## Ir(111), with a quarter layer of O in fcc hollows (2×2), surface O atom (bonded to 3 Ir, and to Hf of the adsorbate; 0.1 Å above the adsorbate-free surface's top heavy atom) beside intact adsorbed HfCl4, coverage 0.98 per nm²
r²SCAN+rVV10 results
d_O-Ir: 2.13 angstrom
d(O–Hf_ads): 2.12 angstrom